Relaxed structures from a DFT study of the B20 CoSi(001) / 7 atomic planes of N-terminated rock-salt TaN(111) / B20 CoSi(001) junction

They can include metastable forms and reference structures, such as a clean host or a free molecule. Learned potentials proposed many of the starting structures, and made any amorphous part.

The stack (Co100N48Si100Ta36), relaxed in r2SCAN under constraints:
284
Lattice="6.2043 0 0 -3.1022 15.7141 0 0 0 44" pbc="T T F"
Co 0.514 0.257 4.919
Co 3.616 3.4 4.919
Co 0.514 6.543 4.919
Co 3.616 9.686 4.919
Co 0.514 12.829 4.919
Si -0.456 2.484 4.968
Si 2.646 5.627 4.968
Si -0.456 8.77 4.968
Si 2.646 11.913 4.968
Si -0.456 15.055 4.968
Co 4.269 0.913 5.83
Si 2.068 1.9 5.786
Co 1.167 4.056 5.83
Si 5.17 5.043 5.786
Co 4.269 7.199 5.83
Si 2.068 8.185 5.786
Co 1.167 10.341 5.83
Si -1.035 11.328 5.786
Co -1.935 13.484 5.83
Si 2.068 14.471 5.786
Co 2.071 0.002 7.098
Si -0.061 0.918 7.147
Co 5.173 3.145 7.098
Si 3.041 4.061 7.147
Co 2.071 6.288 7.098
Si -0.061 7.204 7.147
Co -1.031 9.431 7.098
Si 3.041 10.347 7.147
Co 2.071 12.573 7.098
Si -0.061 13.489 7.147
Si 3.62 1.503 7.965
Co 1.418 2.489 8.009
Si 0.518 4.645 7.965
Co 4.52 5.632 8.009
Si 3.62 7.788 7.965
Co 1.418 8.775 8.009
Si 0.518 10.931 7.965
Co -1.684 11.918 8.009
Si -2.585 14.074 7.965
Co 1.418 15.061 8.009
Co 0.509 0.268 9.287
Si -0.46 2.493 9.339
Co 3.611 3.405 9.298
Si 2.646 5.62 9.337
Co 0.516 6.544 9.29
Si -0.456 8.769 9.324
Co 3.616 9.683 9.281
Si 2.643 11.912 9.326
Co 0.512 12.834 9.274
Si -0.461 15.068 9.323
Si 2.075 8.18 10.141
Si -1.028 11.328 10.124
Si 2.063 14.473 10.128
Co 4.263 0.927 10.181
Si 2.064 1.909 10.158
Co 1.165 4.052 10.201
Si 5.171 5.038 10.157
Co 4.276 7.195 10.188
Co 1.171 10.339 10.175
Co -1.941 13.493 10.163
Co -1.026 9.444 11.45
Co 2.069 0.017 11.451
Si -0.077 0.944 11.533
Co 5.167 3.157 11.479
Co 2.099 6.294 11.468
Si -0.049 7.203 11.5
Si 3.032 10.341 11.515
Co 2.055 12.568 11.451
Si -0.074 13.489 11.492
Si 3.028 4.056 11.561
Si 3.62 1.511 12.34
Si 3.639 7.793 12.321
Si 0.529 10.933 12.314
Co -1.709 11.927 12.3
Si -2.614 14.104 12.265
Co 1.416 15.061 12.312
Co 1.388 2.487 12.404
Si 0.522 4.613 12.366
Co 4.516 5.638 12.398
Co 1.465 8.779 12.373
Co 0.549 6.507 13.575
Si -0.398 8.777 13.621
Co 0.494 0.246 13.662
Co 3.589 3.355 13.697
Co 3.584 9.642 13.681
Co 0.51 12.799 13.678
Si -0.43 15.043 13.68
Si 2.654 5.633 13.82
Si 2.618 11.883 13.809
Si -0.453 2.476 13.912
Si -1.14 11.318 14.347
Co 4.413 7.263 14.444
Co -1.966 13.477 14.362
Co 4.237 0.832 14.497
Si 2.055 1.772 14.504
Si 5.1 4.897 14.516
Si 2.088 14.402 14.454
Co 1.107 4.099 14.608
Si 2.084 8.102 14.629
Co 1.079 10.293 14.579
Ta -1.124 9.444 16.109
Ta 0.287 6.231 16.246
Ta 0.468 12.252 16.248
Ta -1.217 15.056 16.246
Ta 3.359 6.21 16.436
N 1.831 7.535 16.416
N -1.294 7.456 16.52
Ta 3.613 12.169 16.546
Ta 0.366 1.912 16.573
N 0.665 10.26 16.646
Ta 3.448 1.859 16.743
N 0.317 0.038 17.142
N 3.587 10.227 17.073
N -1.063 13.199 17.13
N 1.982 13.152 17.075
N 3.467 0.045 17.366
N 5.026 2.67 17.542
N 1.851 2.615 17.65
N 0.333 5.18 17.866
N 3.403 5.107 17.954
Ta 1.994 9.564 18.177
Ta 1.825 14.868 18.481
Ta 1.757 4.211 18.851
Ta 4.941 4.165 18.931
N 0.497 8.53 19.353
N 3.403 8.529 19.39
N 1.91 11.091 19.38
N -1.206 11.213 19.546
N 0.459 13.835 19.534
N 3.374 13.925 19.7
N 5.074 0.641 19.918
N 2.016 0.73 20.143
N 0.372 3.382 20.12
N 3.452 3.37 20.211
N 4.994 5.688 20.316
N 1.968 5.639 20.37
Ta -1.204 7.685 20.377
Ta 0.254 10.402 20.534
Ta 1.94 7.585 20.556
Ta -1.094 13.009 20.57
Ta 3.475 10.473 20.707
Ta 1.931 12.869 20.856
Ta -2.599 15.56 20.917
Ta 5.044 2.327 21.135
Ta 0.422 15.349 21.103
Ta 2.107 2.295 21.395
Ta 0.36 5.222 21.688
N -1.157 9.363 21.681
N 0.353 11.997 21.663
N 0.337 7.223 21.798
N 1.953 9.418 21.767
Ta 3.488 5.076 21.897
N 3.545 7.115 21.894
N 3.574 12.021 21.954
N -1.23 14.469 22.177
N 2.039 14.557 22.225
N 0.371 1.408 22.434
N 3.543 1.36 22.431
N 5.126 3.935 22.42
N 1.8 3.952 22.461
Ta 3.525 8.792 23.096
Ta 0.531 8.752 23.185
Ta -2.638 13.5 23.313
Ta 5.033 0.696 23.679
N 0.482 5.547 23.85
Ta 0.315 3.545 24.047
N 3.392 5.323 24.075
N 0.525 10.492 24.089
N 1.994 7.893 24.207
N 3.432 10.386 24.246
N -1.087 8.276 24.374
N 1.839 12.964 24.457
N 4.951 2.345 24.678
Ta -1.167 6.322 24.738
N 1.89 2.671 24.925
N -1.456 12.613 24.857
N -2.699 15.31 24.936
N 0.517 15.508 24.976
Ta 1.904 6.28 25.238
Ta -1.058 10.537 25.227
Ta 1.976 11.191 25.235
Ta 1.944 0.764 25.411
Ta 3.699 3.71 25.399
Ta 0.244 13.559 25.39
Si 3.18 14.745 26.71
Co 1.229 3.126 26.82
Si -0.031 5.227 26.858
Co -1.933 12.518 26.882
Co 4.057 6.209 27.014
Co 0.983 15.603 27.02
Si 3.206 8.384 27.074
Co 1.098 9.373 27.108
Si 0.229 11.534 27.215
Si 3.377 2.038 27.336
Si 5.77 1.545 27.687
Si -0.521 7.798 27.695
Si 2.536 4.713 27.756
Si 2.713 10.972 27.795
Co 1.751 13.174 27.78
Si -0.581 14.12 27.85
Co 1.659 0.536 27.866
Co 4.832 3.692 27.91
Co 1.673 6.858 27.887
Co -1.381 9.927 27.857
Co -0.532 5.944 29.117
Si 3.572 13.148 29.141
Co 2.588 15.358 29.103
Si 3.553 0.506 29.242
Co 2.556 2.809 29.213
Si 0.476 3.733 29.153
Si 3.544 6.876 29.216
Co 2.63 9.085 29.21
Si 0.48 9.97 29.23
Co -0.507 12.214 29.199
Si 0.995 1.159 30.01
Co 5.027 2.127 30.046
Si 4.13 4.314 30.003
Co 1.916 5.294 30.047
Si 1.01 7.447 30.009
Si -2.043 10.586 30.021
Co 1.961 11.579 30.029
Si 1.064 13.733 29.971
Co -1.162 8.427 30.079
Co -1.178 14.712 30.055
Co 1.019 3.067 31.331
Co 4.135 6.196 31.329
Co -2.07 12.494 31.322
Co 1.035 15.616 31.341
Si 3.162 2.139 31.385
Si 0.056 5.281 31.367
Si 3.17 8.418 31.395
Co 1.037 9.343 31.353
Si 0.079 11.566 31.381
Si 3.16 14.708 31.365
Co 1.677 0.568 32.226
Si 5.684 1.56 32.187
Co 4.782 3.71 32.225
Si 2.58 4.7 32.186
Co 1.681 6.852 32.232
Si -0.514 7.841 32.199
Co -1.414 10.002 32.238
Si 2.591 10.99 32.185
Co 1.686 13.138 32.219
Si -0.517 14.123 32.19
Co 2.592 2.801 33.506
Co -0.51 5.944 33.506
Co 2.592 9.087 33.506
Co -0.51 12.229 33.506
Co 2.592 15.372 33.506
Si 3.562 0.574 33.555
Si 0.46 3.717 33.555
Si 3.562 6.86 33.555
Si 0.46 10.003 33.555
Si 3.562 13.145 33.555
Si 1.039 1.159 34.373
Co 5.041 2.145 34.417
Si 4.141 4.301 34.373
Co 1.939 5.288 34.417
Si 1.039 7.444 34.373
Co -1.164 8.431 34.417
Si -2.063 10.587 34.373
Co 1.939 11.574 34.417
Si 1.039 13.73 34.373
Co -1.163 14.717 34.417
Si 3.167 2.14 35.734
Co 1.035 3.056 35.685
Si 0.065 5.283 35.734
Co 4.137 6.199 35.685
Si 3.167 8.426 35.734
Co 1.035 9.342 35.685
Si 0.065 11.569 35.734
Co -2.068 12.485 35.685
Si 3.167 14.711 35.734
Co 1.035 15.627 35.685
Co 1.688 0.569 36.596
Si 5.691 1.556 36.552
Co 4.79 3.712 36.596
Si 2.588 4.699 36.552
Co 1.688 6.855 36.596
Si -0.514 7.841 36.552
Co -1.415 9.997 36.596
Si 2.588 10.984 36.552
Co 1.688 13.14 36.596
Si -0.514 14.127 36.552

The stack (Co100N48Si100Ta36), relaxed in r2SCAN under constraints:
284
Lattice="6.2043 0 0 -3.1022 15.7141 0 0 0 44" pbc="T T F"
Co 0.514 0.257 5.185
Si -0.456 2.484 5.234
Co 3.616 3.4 5.185
Si 2.646 5.627 5.234
Co 0.514 6.543 5.185
Si -0.456 8.77 5.234
Co 3.616 9.686 5.185
Si 2.646 11.913 5.234
Co 0.514 12.829 5.185
Si -0.456 15.055 5.234
Co 4.269 0.913 6.096
Si 2.068 1.9 6.052
Co 1.167 4.056 6.096
Si 5.17 5.043 6.052
Co 4.269 7.199 6.096
Si 2.068 8.185 6.052
Co 1.167 10.341 6.096
Si -1.035 11.328 6.052
Co -1.935 13.484 6.096
Si 2.068 14.471 6.052
Co 2.071 0.002 7.364
Si -0.061 0.918 7.413
Co 5.173 3.145 7.364
Si 3.041 4.061 7.413
Co 2.071 6.288 7.364
Si -0.061 7.204 7.413
Co -1.031 9.431 7.364
Si 3.041 10.347 7.413
Co 2.071 12.573 7.364
Si -0.061 13.489 7.413
Si 3.62 1.503 8.231
Si 0.518 4.645 8.231
Si 3.62 7.788 8.231
Si 0.518 10.931 8.231
Si -2.585 14.074 8.231
Co 1.418 2.489 8.275
Co 4.52 5.632 8.275
Co 1.418 8.775 8.275
Co -1.684 11.918 8.275
Co 1.418 15.061 8.275
Co 0.518 6.551 9.547
Co 3.613 9.692 9.549
Co 0.509 0.257 9.556
Si -0.458 2.481 9.599
Co 3.615 3.4 9.555
Si 2.647 5.623 9.59
Si -0.458 8.78 9.586
Si 2.64 11.922 9.604
Co 0.51 12.835 9.555
Si -0.461 15.056 9.599
Co 4.269 0.912 10.447
Si 2.069 1.894 10.414
Co 1.17 4.052 10.446
Si 5.176 5.04 10.405
Co 4.273 7.204 10.439
Si 2.071 8.193 10.403
Si -1.034 11.335 10.402
Si 2.063 14.469 10.417
Co 1.163 10.353 10.451
Co -1.948 13.49 10.45
Co 2.075 0.006 11.724
Co 5.182 3.157 11.723
Co 2.102 6.298 11.712
Si -0.049 7.216 11.743
Co -1.034 9.445 11.712
Si -0.074 0.923 11.806
Si 3.038 4.053 11.788
Si 3.021 10.351 11.791
Co 2.045 12.576 11.753
Si -0.084 13.502 11.804
Si 3.632 1.488 12.594
Co 1.403 2.488 12.625
Si 0.534 4.629 12.593
Co 4.527 5.65 12.615
Si 3.63 7.806 12.568
Co 1.45 8.793 12.626
Si 0.513 10.949 12.604
Co -1.713 11.916 12.576
Si -2.606 14.074 12.596
Co 1.412 15.052 12.623
Co 0.545 6.532 13.811
Co 0.555 0.229 13.91
Co 3.599 3.357 13.89
Si -0.415 8.768 13.872
Si 2.663 5.641 14.007
Co 3.559 9.631 13.958
Co 0.488 12.823 14.005
Si -0.414 2.503 14.115
Si 2.591 11.906 14.082
Si -0.406 15.049 14.136
Si -1.161 11.287 14.618
Si 2.084 1.813 14.727
Si 5.112 4.873 14.7
Co 4.399 7.221 14.683
Co -2.005 13.459 14.738
Co 4.346 0.845 14.764
Co 1.134 4.157 14.802
Si 2.104 14.445 14.79
Si 2.053 8.075 14.893
Co 1.058 10.277 14.874
Ta -1.158 9.318 16.358
Ta 0.255 6.129 16.49
Ta 3.319 6.069 16.619
Ta 0.287 12.135 16.583
Ta 0.264 1.284 16.696
N -1.345 7.327 16.734
N 1.806 7.441 16.676
Ta 3.429 11.849 16.738
N 0.593 10.153 16.934
Ta 3.4 1.357 16.989
N 3.511 9.987 17.331
N 1.862 12.846 17.499
N 5.004 2.299 17.595
N -1.283 12.824 17.559
N 1.733 2.205 17.743
N -2.822 15.413 17.821
N 0.271 15.371 17.85
N 3.386 4.778 17.984
N 0.3 4.891 17.965
Ta 1.882 9.131 18.445
Ta 1.846 14.443 18.782
Ta -1.308 14.481 18.795
Ta 1.804 3.817 18.856
Ta 4.978 3.873 18.921
N 0.392 8.027 19.536
N 3.327 8.043 19.564
N 1.848 10.792 19.595
N -1.279 10.796 19.853
N 3.391 13.519 19.989
N 0.279 2.935 20.139
N 3.397 2.921 20.129
N 0.291 13.571 20.108
N 4.924 0.048 20.418
N 1.85 0.06 20.417
N 1.882 5.187 20.472
N 4.899 5.244 20.454
Ta -1.257 7.318 20.629
Ta 1.865 7.096 20.754
Ta 0.285 9.858 20.753
Ta 3.402 9.871 20.824
Ta 1.839 12.284 20.924
Ta -1.163 12.386 20.998
Ta 1.906 1.931 21.172
Ta 4.881 1.924 21.155
Ta -2.824 15.114 21.559
Ta 0.257 4.745 21.787
Ta 3.426 4.638 22.001
N -1.257 8.917 22
N 1.863 8.965 21.993
N 0.307 11.521 21.972
Ta 0.29 14.958 22
N 0.281 6.693 22.057
N 3.425 6.657 22.099
N 3.407 11.525 22.163
N 3.394 1.13 22.354
N 0.308 1.15 22.491
N 1.775 3.467 22.493
N 5.001 3.455 22.486
N -1.438 13.915 22.54
N 1.979 13.978 22.532
Ta 0.345 8.326 23.321
Ta 3.362 8.279 23.393
Ta 3.353 12.792 23.648
Ta 0.273 2.785 23.84
N 0.33 4.819 24.177
N 3.374 4.752 24.293
N 1.822 7.348 24.407
N 0.398 9.94 24.448
N 3.306 9.94 24.512
N 0.118 14.913 24.509
N -1.243 7.704 24.572
N 4.876 2.069 24.822
N 1.711 12.476 24.787
Ta 4.964 5.798 24.979
N 1.617 2.129 25.221
N -1.567 12.155 25.203
Ta 4.753 0.161 25.278
N -2.834 14.792 25.349
Ta 1.82 5.743 25.434
Ta -1.2 10.085 25.549
Ta 3.377 3.062 25.601
Ta 1.831 10.675 25.568
Ta 0.121 13.148 25.688
Ta 1.852 0.236 25.778
Co 1.122 2.55 27.194
Si -0.006 4.781 27.244
Co 4.016 5.64 27.243
Co -2.024 12 27.217
Si 3.133 14.173 27.151
Si 3.136 7.844 27.338
Co 1.024 8.855 27.408
Si 0.137 11.025 27.541
Co 0.967 15.005 27.458
Si 3.341 1.457 27.576
Si 2.492 4.153 28.025
Si -0.587 7.266 27.991
Si 5.756 0.998 28.051
Si 2.638 10.427 28.11
Co 4.763 3.144 28.159
Co 1.629 6.32 28.167
Co -1.452 9.388 28.153
Co 1.693 12.613 28.158
Si -0.627 13.556 28.206
Co -1.451 15.689 28.251
Si 0.426 3.183 29.448
Co -0.586 5.406 29.421
Co 2.539 2.263 29.509
Si 3.495 6.322 29.499
Co 2.574 8.531 29.503
Si 0.419 9.427 29.54
Co -0.569 11.663 29.543
Si 3.516 12.592 29.503
Co 2.554 14.819 29.471
Si 3.509 0 29.616
Si 4.091 3.768 30.289
Co 1.869 4.747 30.344
Si 0.967 6.902 30.308
Si 4.103 10.027 30.34
Si 1.005 13.188 30.318
Si 0.97 0.621 30.361
Co 5.008 1.599 30.376
Co -1.216 7.874 30.379
Co 1.906 11.02 30.362
Co -1.238 14.163 30.409
Co 0.98 2.532 31.647
Co 4.088 5.647 31.632
Si 3.124 1.606 31.703
Si 0.013 4.739 31.678
Si 3.12 7.866 31.703
Co 0.987 8.789 31.665
Si 0.029 11.009 31.71
Co -2.119 11.934 31.658
Si 3.113 14.156 31.71
Co 0.99 15.07 31.682
Si 5.644 1.021 32.515
Co 4.738 3.172 32.541
Si 2.535 4.156 32.497
Co 1.635 6.304 32.546
Si -0.563 7.289 32.51
Si 2.541 10.434 32.51
Co 1.637 12.584 32.55
Si -0.564 13.575 32.525
Co 1.638 0.028 32.558
Co -1.464 9.443 32.558
Co 2.546 2.253 33.828
Co -0.556 5.396 33.828
Co 2.546 8.539 33.828
Co -0.556 11.681 33.828
Co 2.546 14.824 33.828
Si 3.516 0.026 33.877
Si 0.414 3.169 33.877
Si 3.516 6.312 33.877
Si 0.414 9.455 33.877
Si 3.516 12.597 33.877
Si 0.993 0.611 34.695
Co 4.995 1.597 34.739
Si 4.095 3.753 34.695
Co 1.893 4.74 34.739
Si 0.993 6.896 34.695
Co -1.21 7.883 34.739
Si 4.095 10.039 34.695
Co 1.893 11.026 34.739
Si 0.993 13.182 34.695
Co -1.209 14.169 34.739
Co 0.989 2.508 36.007
Co 4.091 5.651 36.007
Co 0.989 8.794 36.007
Co -2.114 11.937 36.007
Co 0.989 15.079 36.007
Si 3.121 1.592 36.056
Si 0.019 4.735 36.056
Si 3.121 7.878 36.056
Si 0.019 11.021 36.056
Si 3.121 14.163 36.056
Co 1.642 0.021 36.918
Si 5.645 1.008 36.874
Co 4.744 3.164 36.918
Si 2.542 4.151 36.874
Co 1.642 6.307 36.918
Si -0.56 7.293 36.874
Co -1.461 9.449 36.918
Si 2.542 10.436 36.874
Co 1.642 12.592 36.918
Si -0.56 13.579 36.874

The stack (Co100N48Si100Ta36, net moment 6.9 μB), relaxed in r2SCAN under constraints:
284
Lattice="6.2043 0 0 -3.1022 15.7141 0 0 0 44" pbc="T T F"
Co 0.514 0.257 5.185
Si -0.456 2.484 5.234
Co 3.616 3.4 5.185
Si 2.646 5.627 5.234
Co 0.514 6.543 5.185
Si -0.456 8.77 5.234
Co 3.616 9.686 5.185
Si 2.646 11.913 5.234
Co 0.514 12.829 5.185
Si -0.456 15.055 5.234
Co 4.269 0.913 6.096
Si 2.068 1.9 6.052
Co 1.167 4.056 6.096
Si 5.17 5.043 6.052
Co 4.269 7.199 6.096
Si 2.068 8.185 6.052
Co 1.167 10.341 6.096
Si -1.035 11.328 6.052
Co -1.935 13.484 6.096
Si 2.068 14.471 6.052
Co 2.071 0.002 7.364
Si -0.061 0.918 7.413
Co 5.173 3.145 7.364
Si 3.041 4.061 7.413
Co 2.071 6.288 7.364
Si -0.061 7.204 7.413
Co -1.031 9.431 7.364
Si 3.041 10.347 7.413
Co 2.071 12.573 7.364
Si -0.061 13.489 7.413
Si 3.62 1.503 8.231
Si 0.518 4.645 8.231
Si 3.62 7.788 8.231
Si 0.518 10.931 8.231
Si -2.585 14.074 8.231
Co 1.418 2.489 8.275
Co 4.52 5.632 8.275
Co 1.418 8.775 8.275
Co -1.684 11.918 8.275
Co 1.418 15.061 8.275
Co 0.515 0.253 9.559
Si -0.452 2.475 9.612
Co 3.622 3.393 9.556
Si 2.649 5.613 9.602
Co 0.517 6.545 9.551
Si -0.456 8.774 9.603
Co 3.616 9.684 9.554
Si 2.646 11.913 9.617
Co 0.515 12.83 9.562
Si -0.453 15.051 9.613
Si 2.072 1.892 10.425
Si 5.181 5.031 10.412
Si 2.071 8.19 10.405
Si -1.031 11.33 10.409
Si 2.067 14.461 10.422
Co 4.27 0.908 10.463
Co 1.181 4.046 10.464
Co 4.267 7.19 10.454
Co 1.171 10.342 10.46
Co -1.941 13.487 10.458
Co 2.089 0.015 11.743
Co 5.187 3.153 11.736
Co 2.101 6.313 11.727
Co -1.039 9.444 11.727
Si -0.067 0.927 11.813
Si 3.046 4.039 11.807
Si -0.057 7.207 11.753
Si 3.023 10.334 11.809
Co 2.056 12.565 11.767
Si -0.076 13.498 11.807
Si 3.644 1.503 12.621
Si 0.536 4.617 12.613
Co 4.535 5.639 12.622
Si 3.637 7.8 12.59
Co 1.446 8.759 12.649
Si 0.516 10.928 12.608
Co -1.718 11.926 12.604
Si -2.594 14.078 12.599
Co 1.417 15.062 12.614
Co 1.407 2.483 12.651
Co 0.542 6.522 13.823
Co 0.558 0.221 13.917
Co 3.606 3.38 13.933
Si -0.422 8.728 13.893
Si 2.665 5.65 13.984
Co 3.533 9.592 13.999
Co 0.477 12.794 13.996
Si 2.593 11.879 14.101
Si -0.391 15.057 14.147
Si -0.401 2.512 14.155
Si -1.163 11.211 14.614
Si 5.14 4.869 14.744
Co 4.372 7.203 14.718
Co 4.352 0.854 14.771
Si 2.083 1.823 14.757
Co 1.161 4.178 14.845
Co -1.968 13.433 14.782
Si 2.079 14.441 14.764
Co 1.06 10.236 14.881
Si 2.051 8.012 14.981
Ta -1.13 9.241 16.371
Ta 0.245 12.133 16.549
Ta 3.327 5.805 16.58
Ta 0.232 6.07 16.594
Ta 0.246 1.297 16.737
N 4.766 7.262 16.728
N 1.815 7.413 16.749
Ta 3.378 11.751 16.698
N 0.617 10.133 16.934
Ta 3.37 1.374 17.009
N 3.522 9.883 17.378
N 1.857 12.835 17.405
N -1.384 12.867 17.363
N 4.974 2.287 17.662
N -2.843 15.367 17.715
N 1.706 2.164 17.826
N 0.234 15.345 17.755
N 3.292 4.672 18.089
N 0.345 4.847 18.091
Ta 1.91 9.111 18.317
Ta 1.798 14.486 18.629
Ta 4.982 3.929 18.881
Ta -1.324 14.43 18.868
Ta 1.79 3.639 19.108
N 0.361 8.075 19.582
N 1.796 10.614 19.645
N 3.267 8.118 19.652
N 0.272 13.455 19.825
N -1.321 10.82 19.896
N 3.31 13.482 19.922
N 1.837 0.242 20.211
N 0.181 2.936 20.249
N 4.887 0.17 20.273
N 3.312 2.943 20.368
N 4.853 5.258 20.47
N 1.81 5.198 20.559
Ta -1.311 7.248 20.579
Ta 1.815 7.131 20.773
Ta 0.212 9.967 20.823
Ta 3.352 10.021 20.938
Ta -1.243 12.474 21.074
Ta 1.756 12.626 21.074
Ta 4.837 1.98 21.239
Ta 0.186 14.932 21.442
Ta -2.861 15.122 21.376
Ta 1.768 1.755 21.567
Ta 0.2 4.77 21.862
N -1.305 8.899 21.908
N 0.199 6.763 22.01
N 1.806 8.974 22.01
N 0.289 11.524 21.974
Ta 3.295 4.605 22.078
N 3.403 6.641 22.127
N 3.335 11.601 22.202
N -1.429 14.045 22.517
N 3.37 0.988 22.604
N 1.638 3.515 22.608
N 4.952 3.501 22.592
N 1.822 14.115 22.581
N 0.176 1.09 22.74
Ta 3.355 8.33 23.308
Ta 0.358 8.268 23.425
Ta 3.388 13.02 23.7
Ta 4.832 0.222 23.819
N 0.313 5.071 24.056
Ta 0.119 3.065 24.25
N 3.219 4.844 24.303
N 0.357 10.014 24.332
N 1.832 7.421 24.433
N 3.271 9.899 24.508
N -1.242 7.803 24.614
N 1.672 12.485 24.745
N 4.752 1.919 24.891
Ta 4.866 5.841 24.962
N 1.695 2.197 25.123
N -1.621 12.136 25.125
N -2.87 14.833 25.196
N 0.336 15.058 25.22
Ta 1.731 5.812 25.459
Ta -1.215 10.03 25.49
Ta 1.799 10.687 25.494
Ta 3.517 3.23 25.624
Ta 1.763 0.303 25.667
Ta 0.082 13.107 25.665
Si 2.998 14.297 26.968
Co 1.077 2.639 27.063
Si -0.206 4.768 27.079
Co -2.104 12.045 27.148
Co 3.881 5.742 27.258
Si 3.022 7.929 27.315
Co 0.795 15.148 27.277
Co 0.923 8.913 27.37
Si 0.052 11.069 27.471
Si 3.2 1.591 27.59
Si 5.584 1.088 27.932
Si -0.701 7.339 27.926
Si 2.358 4.254 28.007
Co 1.578 12.728 28.036
Co 1.477 0.081 28.129
Co 1.49 6.394 28.138
Co -1.556 9.465 28.122
Si 2.537 10.507 28.059
Si -0.765 13.66 28.11
Co 4.665 3.251 28.158
Si 0.302 3.263 29.411
Co -0.702 5.49 29.359
Si 3.394 12.679 29.405
Co 2.406 14.903 29.354
Si 3.364 0.064 29.506
Co 2.383 2.354 29.475
Si 3.364 6.42 29.461
Co 2.454 8.622 29.47
Si 0.305 9.509 29.491
Co -0.685 11.751 29.459
Si 0.879 13.27 30.232
Si 0.818 0.709 30.271
Co 4.855 1.669 30.308
Si 3.953 3.852 30.259
Co 1.723 4.843 30.303
Si 0.839 6.997 30.265
Co -1.338 7.959 30.338
Si 3.985 10.122 30.284
Co 1.782 11.123 30.29
Co -1.373 14.259 30.314
Si 2.986 1.678 31.646
Co 0.845 2.611 31.596
Si -0.122 4.819 31.632
Co 3.959 5.73 31.576
Co 0.86 8.884 31.619
Si -0.099 11.104 31.648
Co -2.247 12.031 31.587
Si 2.983 14.243 31.637
Co 0.856 15.148 31.596
Si 2.992 7.958 31.654
Si 5.509 1.098 32.443
Si 2.404 4.239 32.441
Si 2.414 10.529 32.443
Co 1.499 0.108 32.496
Co 4.604 3.248 32.493
Co 1.506 6.389 32.5
Si -0.689 7.379 32.454
Co -1.595 9.535 32.504
Co 1.51 12.678 32.488
Si -0.695 13.662 32.454
Si 3.379 0.116 33.826
Co 2.409 2.343 33.777
Si 0.277 3.259 33.826
Co -0.693 5.486 33.777
Si 3.379 6.402 33.826
Co 2.409 8.629 33.777
Si 0.277 9.545 33.826
Co -0.693 11.771 33.777
Si 3.379 12.687 33.826
Co 2.409 14.914 33.777
Si 0.856 0.701 34.644
Si 3.958 3.843 34.644
Si 0.856 6.986 34.644
Si 3.958 10.129 34.644
Si 0.856 13.272 34.644
Co 4.858 1.687 34.688
Co 1.756 4.83 34.688
Co -1.347 7.973 34.688
Co 1.756 11.116 34.688
Co -1.346 14.259 34.688
Si 2.984 1.682 36.005
Co 0.852 2.598 35.956
Si -0.118 4.825 36.005
Co 3.954 5.741 35.956
Si 2.984 7.968 36.005
Co 0.852 8.884 35.956
Si -0.118 11.111 36.005
Co -2.251 12.027 35.956
Si 2.984 14.253 36.005
Co 0.852 15.169 35.956
Si 5.508 1.098 36.823
Si 2.405 4.241 36.823
Si -0.697 7.383 36.823
Si 2.405 10.526 36.823
Si -0.697 13.669 36.823
Co 1.505 0.111 36.867
Co 4.607 3.254 36.867
Co 1.505 6.397 36.867
Co -1.598 9.539 36.867
Co 1.505 12.682 36.867
